| compound | space group | system | functional | remark | result |
|---|---|---|---|---|---|
| gas-phase dissociative ionization e⁻ + Mo(EtCp)2H → Mo(EtCp)H + EtCp⁺ + 2 e⁻ | - | - | PBE0-D3(BJ)//ωB97X-D3(BJ) | not checked against measurements; a ground state's spin is unsure | thermodynamic energy threshold E_thr at 0 K 12.73 eV |
| CoSi2 | Fm-3m | slip by 1/2[1-10] on (110), between atomic planes 1.88 Å apart | LDA on r2SCAN geometries | not checked against measurements | unstable SFE with both in-plane and out-of-plane relaxation 1269 mJ/m² |
| (1 -2 11)//(6 1 -11) asymmetric boundary (78°) in Os2Al3-structured Ru2Al3 | - | - | RPBE | not checked against measurements | GB energy 1.35 J/m² |
| germanium | Fd-3m, #227 | tensile axis ∥ [110], all other σ_ij = 0 | PBEsol | - | σ_true at 1% tensile strain 1.17 GPa; σ_true at 2.5% tensile strain 2.80 GPa; σ_true at 5% tensile strain 5.20 GPa; σ_true at 7.5% tensile strain 7.14 GPa; σ_true at 10% tensile strain 8.62 GPa; σ_true at 12.5% tensile strain 9.74 GPa |
| a shorted capacitor of tetragonal (P4mm) PbZr0.5Ti0.5O3 (001) between SrO-ended SrRuO3(001) electrodes | - | 17 cation planes thick, ending in (Zr,Ti)O2, ordered alloy, cubic perovskite SrRuO3 strained to fit the film, abrupt single-domain model | r2SCAN+rVV10 | not checked against measurements | through-thickness strain in the middle of the film relative to bulk strained to the same in-plane lattice -1.5 %; average out-of-plane polar cation–anion displacement in the bulk 0.42 Å |
| SiO2 (amorphous, surface OH: 4.1 nm⁻²) | - | band of the rock of CH3 bonded to Si (mixed with the motion of the slab's own bonds; antisymmetric Si-C stretch of CH3 bonded to Si; the 3rd highest in wavenumber of 3 such; one mode per cell) at the reacting site after the step O-H* + O-SiMe2(NMe2)* → (O)2SiMe2* + HNMe2 (earlier: SiMe2(NMe2)2 binds at O-H and loses NMe2 as HNMe2), cell covering 1.5 square nanometres | r2SCAN+rVV10 | one small patch, and a learned potential made the glass; the product may have lower forms; less sure, as it couples to atoms that were held | proportion of the band due to the named motion 44 % |
| CO adsorbed on Ru(0001) precovered with 9.8 CO per nm² | - | 1.02 nm² cell | RPBE//rev-vdW-DF2 | the same calculation in rev-vdW-DF2 missed its lab check on clean surfaces | surface binding energy of the adsorbate, E_b (negative if bound) -0.94 eV; shift in adsorption energy vs. the clean surface (positive if weaker) 0.70 eV |
| vacancy-compensated Lu-doped Pca2₁ ZrO2, Lu on 6.25% of cation sites and vacancies on 1.56% of O sites | - | fully relaxed, one Zr30Lu2O63 special quasirandom structure (SQS), single-domain, x_1 along the long axis and x_3 along P, with P referenced to fluorite | HSE06 | not checked against measurements | stress-form piezoelectric constant (e33) -1.16 C/m2; stress-form piezoelectric constant (e31) -1.58 C/m2; stress-form piezoelectric constant (e32) -1.59 C/m2; stress-form piezoelectric constant (e15) -0.24 C/m2; stress-form piezoelectric constant (e24) 0.63 C/m2 |
| Mg2Ni3Si Laves phase | - | grain-boundary-free, perfectly rough surfaces (p = 0), orientationally averaged | PBEsol + a Boltzmann size-effect model | not checked against measurements; its bulk resistivity comes from a calculation that missed its lab check | square-wire resistivity at 295 K and 5 nm linewidth 69.7 micro-ohm cm; square-wire resistivity at 295 K and 10 nm linewidth 44.2 micro-ohm cm; square-wire resistivity at 295 K and 20 nm linewidth 31.1 micro-ohm cm; square-wire resistivity at 295 K and 50 nm linewidth 23.2 micro-ohm cm |
| interstitial Pb in a-SiCN:H with 39 at.% H | - | q = 0, ensemble mean over amorphous models, lowest-energy site in each | r²SCAN | this method missed its lab check; the glass is a bond-switching model | d_min(Pb–X), X = any neighbouring atom 2.13 Å |
| dissociative ionization of gaseous B(OH)3 to B(OH)2⁺ + OH + 2e⁻ by electron impact | - | - | B2GP-PLYP-D3(BJ)//ωB97X-D3(BJ) | not checked against measurements | thermodynamic energy threshold E_thr at 0 K 12.98 eV |
| SnO2 (P42/mnm) with P on 6.25% of the Sn sites (1.7×10²¹ cm⁻³) | - | periodic array of neutral dopants, at the undoped r2SCAN lattice, no spin-orbit coupling | r²SCAN | not checked against measurements | change in VBM energy due to doping, with the host atom cores as reference 0.142 eV; Bloch spectral weight of the VB edge 86 %; proportion of the VBM wavefunction residing on P 0.0 %; doping-induced conduction band edge shift (aligned at the host cores) -0.339 eV; spectral weight retained by the conduction band edge 95 %; CBM weight on P 4.0 % |